Calculated properties

SiMe2Cl2 adsorbed on Si(100)-(2×1), with one H on each dimer atom, coverage 0.85 per nm², intact
functional: rev-vdW-DF2//r²SCAN+rVV10
remark: not checked against measurements
E_ads (negative for stable adsorption): -0.32 eV

vacuum-separated ZrO₂ (101) slab containing 8 cation planes and constructed from the non-centrosymmetric orthorhombic structure (space group Pca2_1), polarized along c, with OH⁻ and H⁺ bound to the positive and negative surfaces respectively, each at a coverage of 1 per 37 Å²
functional: PBEsol on r²SCAN+rVV10 geometries
remark: not checked against measurements; sensitive to the arrangement of H
vacuum level offset ΔE_vac (positive polar face minus negative polar face): 0.02 eV

wurtzite ZnO with Ca on 8.33% of the cation sites, (0001) film at 0% biaxial strain, one quasi-random Zn44Ca4O48 cell
functional: r²SCAN+rVV10
remark: not checked against measurements
open-circuit longitudinal sound velocity along the c axis: 6.23 km/s

titanium aluminum nitride (TiAlN₂) (I4₁/amd, tetragonal), point defect Ruᵢ, ordered alloy
functional: optB86b-vdW on r²SCAN geometries
remark: not checked against measurements
heat of solution of Ru from bulk ruthenium: 8.97 eV

the aqueous cleavage of the Ge-Si bond of Ge(SiH3)(OH)2-SiH3 (a cluster model of SiGe) by OH⁻, 3 further explicit waters, etchant at 1 mol/L, associative path
functional: PBE0-D3(BJ)/SMD//B3LYP-D4
remark: this method missed its lab check; ωB97M-V's barriers for Ge and SiGe are far above those from measured etch rates
maximum Gibbs energy rise from the reactants or any minimum to a later transition state at 25 °C: 74.6 kJ/mol
log10(k_Eyring/s⁻¹) per bond at 25 °C with 1 mol/L etchant: -0.3

bare Ru(0001), reaction [C2H3O2]* + Ru(C6H6)(chd) → [C2H3O2]Ru(C6H6)* + chd (Ru(C6H6)(chd) = (benzene)(1,3-cyclohexadiene)ruthenium) at a full inhibitor layer of acetic acid (bound by AcOH → C2H3O2* + ½ H2; 7.6 per nm²), less one molecule per cell,, 1.57 nm² cell
functional: rev-vdW-DF2//r²SCAN+rVV10
remark: not checked against measurements
reaction energy to the fully separated products, referenced to the separated reactants: 2.66 eV

amorphous In-Zn-O with In:Zn = 1:1, O atom (bonded to 3 In and 1 Zn; to 2 In and 2 Zn without the defect; 3.58 Å from the defect) at an O vacancy holding one H (charge +1; as H on metal; the missing O was bonded to 3 In and 1 Zn; nearest metals In at 2.0 Å, In at 2.3 Å, In at 2.5 Å, Zn at 2.6 Å and Zn at 2.6 Å)
functional: r2SCAN
remark: not checked against measurements; a learned potential made the glass; without the cell's charged background, about 0.2 eV higher per unit of positive charge; with the core hole its sign may differ
initial-state oxygen 1s core-electron binding energy minus its mean value in the film without defects: 0.10 eV
initial-state oxygen 1s core-electron binding energy minus that of the same atom without the defect: -0.24 eV

reaction Hacac* → acac* + H* on Al/Ir-terminated IrAl(110), Hacac: acetylacetone (enol), acac: acetylacetonate
functional: harmonic transition-state theory on RPBE//rev-vdW-DF2
log10 of the site-normalized backward rate constant in s⁻¹ at unit coverages, 300 °C: 4.3
log10 of the reaction probability per incident gas molecule at 300 °C: -11.3

amorphous InGaZnO4 of low density (5.53 g/cm³), O atom (bonded to 1 In and 2 Ga; 3.73 Å from the defect) at interstitial H (charge -1; as H on metal; nearest metals Zn at 1.6 Å, Zn at 1.7 Å, Zn at 2.9 Å, Zn at 3.1 Å and In at 3.3 Å)
functional: r2SCAN
remark: not checked against measurements; a learned potential made the glass; usually not the lowest form at this charge; without the cell's charged background, about 0.2 eV higher per unit of positive charge; with the core hole its sign may differ
initial-state oxygen 1s core-electron binding energy minus its mean value in the film without defects: 0.25 eV
initial-state oxygen 1s core-electron binding energy minus that of the same atom without the defect: -0.05 eV

amorphous In-Ga-Zn oxide (In:Ga:Zn = 1:3:2), O atom (bonded to 1 In, 1 Ga and 1 Zn; to 2 In and 1 Zn without the defect; 2.68 Å from the defect) at interstitial H (charge -1; as H on metal; nearest metals Zn at 1.9 Å, In at 1.9 Å, Ga at 2.6 Å, In at 2.8 Å and Zn at 2.8 Å)
functional: r2SCAN
remark: such values missed their lab check; a learned potential made the glass; usually not the lowest form at this charge; includes a lasting rearrangement of the glass
¹⁷O quadrupole coupling C_Q (eQV_zz/h): 5.39 MHz
electric-field-gradient (EFG) asymmetry η: 0.28

clean NiSi(010) (Pnma setting, b the shortest axis), surface Si atom (bonded to 2 Ni and 2 Si, and to O of the adsorbate; 0.4 Å above the adsorbate-free surface's top heavy atom) beside intact adsorbed NO, θ = 0.89 nm⁻²
functional: PBEsol ΔSCF on r²SCAN+rVV10 geometries
remark: its lab check passed, but had no case like this; the thin slab distorts; the surface is metastable, as it has a lower form; at best metastable, as a reacted form is lower
silicon 2p3/2 electron binding energy below the Fermi level after calibration against a single experimental peak: 99.98 eV
XPS chemical shift of Si 2p3/2 from the substrate component: 0.22 eV

N on O's site in amorphous Ga-Zn oxide (Ga:Zn = 2:1), at an O site originally bonded to Ga at 1.85 Å, Ga at 2.03 Å, Zn at 2.12 Å, Zn at 2.15 Å
functional: DD-PBE0
remark: a learned potential made the glass; not checked against measurements, and a related check on crystals missed; one site in one model
V_O filling energy per ½N₂ (charge 0 vacant, -1 occupied, ε_F at the CBM, negative if energy is released): -1.11 eV
V_O filling energy per ½N₂ (charge +2 vacant, -1 occupied, ε_F at the CBM, negative if energy is released): -2.84 eV

gaseous WCl4, name: tungsten tetrachloride
functional: binary-encounter-Bethe (BEB) theory on Hartree-Fock orbitals with an ωB97M-V threshold
remark: not checked against measurements; Hartree-Fock's electronic state may differ from DFT's
Maxwellian EII rate coefficient at kT_e = 2 eV: 3.7e-16 m³/s
Maxwellian EII rate coefficient at kT_e = 3 eV: 2.9e-15 m³/s
Maxwellian EII rate coefficient at kT_e = 5 eV: 2e-14 m³/s
Maxwellian EII rate coefficient at kT_e = 10 eV: 1.1e-13 m³/s

HF/In₂O₃(111) (bixbyite phase, coverage 10.1 nm⁻², clean starting surface), surface area of 1.78 nm² per cell
functional: r²SCAN+rVV10
remark: a rebuilt layer, which a real surface needn't reach; from a provisional projection
mean F-In ICOHP for added F bonded to 1 In: -4.58 eV
mean BO(F–In) by ICOBI, added F bonded to 1 In: 0.45

bare W(110), reaction Hf(NEtMe)4 → C12H31HfN4* + H* (by C-H scission; Hf(NEtMe)4 = tetrakis(ethylmethylamido)hafnium) at a full inhibitor layer of pyridine (bound by pyridine → C5H4N* + ½ H2; 4.7 per nm²), 1.48 nm² cell, gas at 10 Pa
functional: transition-state theory on optB88-vdW//r²SCAN+rVV10
remark: not checked against measurements; an unconfirmed saddle; the inhibitors move aside, over an unknown barrier; with estimated vibrations
Arrhenius activation energy for reaction from the adsorbed state (250 °C): 2.02 eV
log10 of the forward rate constant from the adsorbed state (s⁻¹) at 250 °C: -10.1
common logarithm of the rate coefficient for the reverse process (per second) at 250 °C: 5.6
log10 γ (γ = reaction probability per collision) at 250 °C: -22.6

Ba2Cd3Bi4 (Cmce), r2SCAN structure, axes a < c < b
functional: HSE06 + Boltzmann transport with a constant relaxation time
remark: the same calculation in r2SCAN missed its lab check on Hall coefficients for a constant mean free path; without dispersion, so weakly bound layers or chains may lie too far apart; the mean Hall coefficient's sign depends on the scattering that is assumed; may not be converged; so anisotropic that a polycrystal's value can lie far from the mean
ordinary Hall coefficient R_0 at 295 K in a weak field parallel to a (negative for electron-like carriers): -26.5 ×10⁻¹⁰ m³/C
normal Hall coefficient at 295 K (low field along b, negative for n-type conduction): -2.13 ×10⁻¹⁰ m³/C
low-field ordinary R_H (295 K, H ∥ c): -9.12 ×10⁻¹⁰ m³/C
direction-averaged ordinary low-field Hall coefficient R_H at 295 K (negative for electrons): -12.6 ×10⁻¹⁰ m³/C